Simulation summary

Fe2TiSr3O9 in #164, Ni replacing Fe, 1 in every 6 substituted; DFT-PBEsol; density of electronic states g(E) within roughly 0.4 eV on either side of the Fermi level: 0.243 states/eV per atom; spin polarization near EF: -20.41 %; net spin magnetic moment per cell: 17.09 μ_B; largest local spin magnetic moment μ_spin: 2.437 μ_B
HgCd2O3 in #9; SevenNet-0+D3(BJ) (machine-learned potential); volume per atom: 14.1 Å³ per atom
HfNb3C2N2 in Cm, (010) surface, 7.7 Å film; HISS; density of electronic states g(E) within roughly 0.2 eV on either side of the Fermi level: 0.284 states/eV per atom
Bi2RuCaO8 in #10, neutral missing Bi atom, 24-atom supercell; SOGGA; density of electronic states g(E) within roughly 0.4 eV on either side of the Fermi level: 0.339 states/eV per atom
W3B2 in #127, Ga replacing B, 1 in every 12 substituted; SG4; substitution energy: 2.48 eV
ScCr2Te4 in C2/m, (110) surface, 11.3 Å film; PBEsol+DMFT; largest screened d-shell local moment in the paramagnetic phase: 4.208 μ_B; max. instantaneous d moment: 4.307 μ_B
RuNbO4 in I41md, (110) surface, 7.2 Å film; DFT-r2SCAN; average nearest-neighbour interatomic distance: 1.909 Å; z_max − z_min of the slab's atomic positions: 6.861 Å; minimum nearest-neighbour distance: 1.835 Å
(110) InIrZrMg surface in #216, slab thickness = 6.9 Å; SCAN+rVV10; work function φ: 4.02 eV
Sn2ZrS2Se4 in #156, Bi replacing Sn (next to 3 S and 3 Se), 1 in every 8 substituted; HSE06+D3(BJ); calculated energy of the lowest unoccupied state relative to the highest occupied state: 0.000 eV
GaAgSc, (100) thin film, approximately 9 Å in thickness, {11-20}-oriented in the parent hexagonal frame, gold in place of the outermost silver; DFT-HSE06; density of electronic states g(E) within roughly 0.2 eV on either side of the Fermi level: 0.454 states/eV per atom
Ni5PtFe2 in #160; SevenNet-0 (machine-learned potential); heat of formation: 0.07 eV per atom
Au5Y in #216, neutral missing Y atom, 24-atom supercell; DFT (LDA); density of electronic states g(E) within roughly 0.4 eV on either side of the Fermi level: 0.424 states/eV per atom